DFT results

Q: What does optB88-vdW give for the (0001) surface of ScCd3 in P63/mmc (7.4 Å film) (remark: doubtful: it includes the strain energy of another functional's geometry)?
A: The specific surface energy is 1.1 J/m2.

Task: estimate the HSE result for a (0001)-oriented AgCu₃O₂ surface in #166 (9.2 Å film).
Answer: calculated energy band gap 2.1 eV

Task: estimate the HSEsol result for manganese diboride (MnB₂) in #191 (remark: not the ground state).
Answer: net magnetization 1.0 μ_B/atom
Measurements on it find a saturation moment per atom of 0.0833 μB (AlB2 type, bulk magnetic measurements).

Task: estimate the GGA-PBE result for a neutral N vacancy in wurtzite AlN in P63mc (36-atom cell).
Answer: net spin magnetic moment per cell 1 Bohr magnetons and largest local spin magnetic moment μ_spin 0.268 Bohr magnetons

Q: What does r2SCAN+rVV10 give for a freestanding sheet of SnSb₂Te₄ in #166 (1 layer)?
A: The electron affinity is 4.2 eV.

Task: estimate the LDA result for the (11-20) surface of InBNSb in R3m (5.4 Å film).
Answer: electronic density of states near the Fermi level (within about 0.2 eV) 0.308 states/eV per atom

Q: What does SevenNet-l3i5+D3(BJ) (machine-learned potential) give for Sr4Se3S in Pm-3m?
A: The arithmetic mean of the Voigt and Reuss shear moduli is 24.00 GPa, the Hill Young's modulus EH is 61.70 GPa, the Γ-point frequency of the computational cell's topmost phonon branch is 158.8 cm^-1, the E_mix (ref. SrS and SrSe, both Fm3̄m) is 9.484 meV atom⁻¹, the Poisson's ratio (Voigt–Reuss–Hill average) is 0.285 and the longitudinal wave speed cL in a polycrystal is 4.267 km s⁻¹.

Q: What does GGA-PBE give for a (001)-oriented IrPt₄ surface in #87 (3.9 Å film)?
A: The electronic density of states near the Fermi level (within about 0.2 eV) is 1.552 states/eV per atom.

Q: What does GGA-PBEsol give for Fe on the Ga site (Fe_Ga) in wurtzite gallium arsenide in #186 (12.5% Fe) (remark: doubtful: the moment doesn't fit the electron count, so bands are partly filled on this k-mesh)?
A: The calculated energy gap between occupied and unoccupied states is 0.000 eV.

Q: What does HSE06@PBE give for CdHgZn₂S₄ in #6?
A: The calculated energy band gap is 1.9 eV.

Q: What does PBE+D3(BJ) give for a freestanding sheet of 2H-tantalum disulfide (1 layer)?
A: The cleavage energy is 0.5 J/m2.

Task: estimate the GGA-PBE result for a (010)-oriented CoFe surface in #65 (8.1 Å film).
Answer: average nearest-neighbor distance 2.415 angstrom, separation of the film's two opposite outermost atomic planes 6.187 angstrom and shortest interatomic distance 2.376 angstrom

Q: What does MACE-MPA-0 (machine-learned potential) give for BeGePAs in #160?
A: The mean atomic volume is 19 Å^3/atom.

Q: What does LDA give for In2AlGaN4 in Pm?
A: The E_mix (ref. InGaN₂ and InAlN₂, both Pmn21) is 1.252 meV atom⁻¹.

Task: estimate the GGA-PBE result for a (010)-oriented Ti₂PtNiSi₂ surface in #26 (14.5 Å film).
Answer: calculated energy band gap 0.0 eV

Q: What does GGA-PBEsol give for a (112̄0)-oriented CaBe₂As₂ surface in #164 (3.9 Å film)?
A: The specific surface energy is 0.7 J/m2.

Q: What does r2SCAN+rVV10 give for HfTiSi₄ in #6?
A: The electronic density of states near the Fermi level (within about 0.4 eV) is 0.241 states/eV per atom.

Task: estimate the MACE-MPA-0 (machine-learned potential) result for Pt₅Pd₂NiSi₈ in #6.
Answer: arithmetic mean of the Voigt and Reuss shear moduli 68.12 GPa and Hill Young's modulus EH 180.4 GPa

Q: What does non-SCC DFTB (tight binding) give for the (101̄0) face of silicon carbide (SiC) in #194 (4.9 Å film)?
A: The specific surface energy is 1.4 J/m2.
In experiments on SiC (phase not stated), the mean surface energy is 2.8 J/m² (ceramic).

Task: estimate the GGA-PBEsol result for a (001)-oriented baddeleyite-type hafnium oxide surface (5.2 Å film) (remark: doubtful: the cells may differ in a second way, such as a distortion that only some of them made, so their differences needn't come from the stated change).
Answer: electron affinity 3.0 eV
Experimentally, HfO2 (phase not stated) has an electron affinity of 2.5 eV.

Q: What does GGA-PBE give for neutral Zr on the Os site (Zr_Os) (6-fold site) in C14 ZrOs₂ (36-atom cell, Os-rich)?
A: The E_form is 1.9 eV.

Task: estimate the LDA result for Pb substituting for Pt (next to 8 Al, 2 Cu, 1 Ni and 3 Pt) in Pt2NiCuAl4 in C2 (1 in 8).
Answer: electronic density of states near the Fermi level (within about 0.4 eV) 0.330 states/eV per atom

Task: estimate the GGA-PBE result for a (110)-oriented β-gallium nitride surface (9.5 Å film).
Answer: ionization potential (IP) 5.7 eV
In the lab, GaN (P63mc) shows an ionisation energy of 7.5 eV (p-type; sum of electron affinity and band gap).

Task: estimate the LDA result for CoNiSi₄ in #12 (remark: doubtful: it includes the strain energy of another functional's geometry).
Answer: E_form -0.5 eV per atom

Task: estimate the r²SCAN result for a (101̄0)-oriented δ′-niobium nitride surface (7.7 Å film).
Answer: average nearest-neighbor distance 2.157 angstrom, separation of the film's two opposite outermost atomic planes 6.447 angstrom and shortest interatomic distance 2.130 angstrom

Task: estimate the MACE-MPA-0+D3(BJ) (machine-learned potential) result for In₅P₂As₃ in #160 (remark: without LO-TO splitting).
Answer: highest phonon wavenumber at q = 0 (without LO–TO splitting) 328 cm^-1

Task: estimate the GGA-PBE result for a (112̄0)-oriented AgGaNBr surface in #160 (10.0 Å film).
Answer: calculated Eg (direct) 0.727 eV

Q: What does optB88-vdW give for a neutral Ru-on-Al antisite in RuAl2 in I4/mmm (27-atom cell)?
A: The calculated energy gap between occupied and unoccupied states is 0.000 eV.

Task: estimate the PBE+D3 result for Bi2Te3 in R-3m.
Answer: E_form -0.3 eV per atom
In the lab, it shows a formation enthalpy of -77.4 kJ/mol (298 K).

Q: What does GGA-PBEsol give for a (110)-oriented TaVRu₂ surface in #123 (6.2 Å film)?
A: The work function Φ is 4.8 eV.

Q: What does LDA give for the (001) surface of rutile VO2 in P42/mnm (5.4 Å film)?
A: The specific surface energy is 1.5 J/m2.

Q: What does PW91 give for a (001) film of TiC (about 9 Å thick, with Mo for the outermost Ti)?
A: The electronic density of states near the Fermi level (within about 0.2 eV) is 0.554 states/eV per atom.